DFT results

When layered hexagonal (held flat) GaN with Be on 12.5% of the cation sites and compensating vacancies on 4.17% of the N sites (stress-free, one quasi-random Ga42Be6N46 cell) is calculated with DFT-LDA (remark: the same calculation in HSE06 missed its lab check), the computed band gap (counting any defect levels) is 0.91 eV. When the gas-phase dissociation C4F10⁺ → n-C4F9⁺ + F (parent molecule: decafluorobutane) is calculated with ωB97M-V//ωB97X-D3(BJ) (remark: not checked against measurements), the ΔE_diss(0 K) is 2.14 eV. We ran hybrid DFT (HSE06) on samarium-doped Hf0.5Zr0.5O2 in the polar Pca2_1 phase, Sm on 12.5% of cation sites with compensating V_O on 3.12% of O sites (zero stress, single Hf14Zr14Sm4O62 SQS, single domain, axis 1 ∥ long axis, axis 3 ∥ P (fluorite reference)) (remark: not checked against measurements; the polar phase is strongly distorted) and found that its elastic tensor component C11 is 298 GPa, its elastic tensor component C22 is 405 GPa, its elastic tensor component C33 is 383 GPa, its elastic tensor component C23 is 130 GPa, its elastic tensor component C13 is 79 GPa and its elastic tensor component C12 is 114 GPa. When an O atom (bonded to 2 Hf at 1.99 to 2.01 Å and 1 Ti at 2.36 Å; 2.0 Å from the defect's centre; 2.3 Å into the monoclinic HfO2(010) from the electrode's outer plane) at an O vacancy (4.2 Å into the monoclinic HfO2(010) from the electrode's outer plane) in a stack of monoclinic HfO2(010) between TiN(001) electrodes is calculated with LAK ΔSCF on r2SCAN geometries (remark: atoms' shifts narrowly missed their lab check; one small model of the interface; the stack has a lower, rebuilt form; atoms move off their sites), the change in the same atom's O 1s binding energy on introducing the defect is 0.23 eV. We ran r2SCAN+rVV10 on rescaled rev-vdW-DF2 geometries on a substitutional Ti impurity at a lattice site 4.5 Å beneath the (111) surface of Pd (remark: the same calculation in rev-vdW-DF2 missed its lab check on pure metals) and found that its ΔE_sub (Ti from Ti(s), Pd to Pd(s)) is -3.51 eV. When an In atom (bonded to 5 O at 2.06 to 2.28 Å) in amorphous In-Zn mixed oxide with a molar In-to-Zn ratio of 2:1 (quenched structure 1, no defects) is calculated with HSE06 on r2SCAN geometries (remark: such values missed their lab check, which had only other elements; a learned potential made the glass), the ¹¹⁵In C_Q is -271 MHz. We ran optB88-vdW//rev-vdW-DF2 on the reaction HCl* → Cl* + H* on Si-terminated tetragonal MoSi2(112) precovered with 3.2 Cl per nm² (slab cell with a surface area of 1.24 nm²) (remark: the same calculation in rev-vdW-DF2 missed its lab check on clean surfaces' barriers; any barrier to entering the layer is left out) and found that its saddle-point energy with respect to the gaseous reactant is 0.03 eV. When the reaction Al(N(CH3)2)3* + TiCl4* → Al(N(CH3)2)3Cl* + TiCl3* on Al-terminated γ-TiAl(110) is calculated with rev-vdW-DF2, the Ti-Cl separation at the saddle point for the dissociating bond is 2.90 Å, the dTS(Al-Cl), forming bond is 2.78 Å, the ν_imag of the transition state (magnitude, slab frozen) is 125 cm-1, the net adsorbate charge at the transition state from Bader analysis is -2.23 e and the change in forward activation energy on including zero-point energy is 0.01 eV. We ran r2SCAN+rVV10 on C2/m β-Ga2O3 as a free-standing (001) film of 6 cation layers (indexed on a 12.2 × 3.0 × 5.8 Å cell, 2×1 cell, with 1 × (O added as a peroxide) on each face per 37 Å² cell) (remark: the same calculation in HSE06 missed its lab check; the k-mesh can miss a band edge) and found that its IP (bulk VBM, average of both sides) is 7.91 eV. When Si on N's site in beta-Si3N4 (space group P63/m) (charge 0, spin 1/2, on the N site with 3 Si at a mean 1.73 Å, about C3h symmetry, nucleus: N with 3 Si at 1.71 to 1.74 Å, 3.04 Å from the atom with the most spin, mean of 6 alike) is calculated with r2SCAN on HSE06 geometries (remark: this charge is never the stable one), the e²Qq/h (¹⁴N) is -2.07 MHz and the spin density integrated over the atom's Voronoi cell is 0.016 electrons. When an isolated neutral Cr–In atom pair (most stable electronic state found, E = 0 for the dissociated atoms) is calculated with scalar-relativistic PBE0 (remark: not checked against measurements), the interatomic potential at 0.25 Å is 11881.0 eV, the interatomic potential at 0.3 Å is 7632.8 eV, the interatomic potential at 0.35 Å is 5137.3 eV, the interatomic potential at 0.4 Å is 3588.6 eV, the interatomic potential at 0.45 Å is 2591.1 eV and the interatomic potential at 0.5 Å is 1919.9 eV. When interstitial H near the interface of HfO2 on In-terminated InP(001) (0.1 Å into the amorphous HfO2 from interface 2, the lower cation-terminated (001) face of InP against HfO2, bonded to 1 O at charge +1, bonded to 1 O at charge -1, Fermi level at the VBM of InP, against H2 molecules) is calculated with HISS (remark: one site in one model; not checked against measurements), the formation energy, charge state +1 is -1.75 eV. When a freestanding 1.95 nm (001) film of tungsten disilicide (WSi2) (space group I4/mmm, tetragonal) (15-atomic-layer slab, both surfaces Si-terminated, unrelaxed spacing of 1.29 Å to the subsurface W layer, T = 300 K, transport along [110]) is calculated with DFT (r2SCAN) (remark: not checked against measurements), the Sharvin conductance per unit width is 5.56 G₀/nm, the ballistic conductance per unit cross-sectional area is 0.221 ×10¹⁵ S/m², the per-area ballistic conductance ratio (G/A)/(G/A)_bulk is 1.68 and the relative conductivity σ/σ_bulk (constant-τ approximation, same τ for both) is 1.37. When an O atom (neighbours Zn at 1.96 Å (which has 4 O), Zn at 1.98 Å (5 O), Zn at 2.11 Å (4 O), In at 2.14 Å (5 O); 2.5 Å from the defect) at interstitial H (charge -1; as H on metal; nearest metals Ga at 1.7 Å, In at 1.8 Å, Zn at 2.7 Å, In at 3.2 Å and In at 3.3 Å) in amorphous In-Ga-Zn-O (In:Ga:Zn = 3:1:1) is calculated with HSE06 on r2SCAN geometries (remark: such values missed their lab check; a learned potential made the glass; usually not the lowest form at this charge), the ¹⁷O quadrupolar coupling constant C_Q is -3.33 MHz and the quadrupole asymmetry parameter η is 0.39. We ran DFT (r2SCAN) on a Ga atom (bonded to 6 O; 3.43 Å from the defect) at interstitial H (charge -1; as H on metal; nearest metals In at 1.8 Å, Ga at 2.1 Å, In at 2.3 Å, Ga at 3.3 Å and In at 3.4 Å) in amorphous In-Ga oxide (In:Ga = 1:1) (remark: not checked against measurements; a learned potential made the glass; usually not the lowest form at this charge; without the cell's charged background, about 0.2 eV higher per unit of positive charge; with the core hole its sign may differ) and found that its Ga 1s binding energy shift without final-state effects, relative to the Ga average in the defect-free film is -0.25 eV and its initial-state gallium 1s core-electron binding energy minus that of the same atom without the defect is -0.23 eV. When Al3Ta in the amorphous state (melt-quenched, frozen ions) is calculated with PBEsol + Kubo-Greenwood (remark: the same calculation in r2SCAN missed its lab check on glasses; a learned potential made the glass), the residual (temperature-independent) part of the resistivity is 166 uOhm cm.